Calculated properties

Calculations on an In atom (bonded to 6 O; 2.79 Å from the defect) at interstitial H (charge +1; as a hydroxyl; nearest metals In at 2.7 Å, Zn at 2.8 Å, In at 2.8 Å, In at 3.1 Å and In at 3.1 Å) in amorphous InGaZnO4 (cooled at 270 K/ps) with LAK on r2SCAN geometries (remark: such values missed their lab check, which had only other elements; a learned potential made the glass; includes a lasting rearrangement of the glass) yield a ¹¹⁵In NQCC (C_Q) of -141 MHz.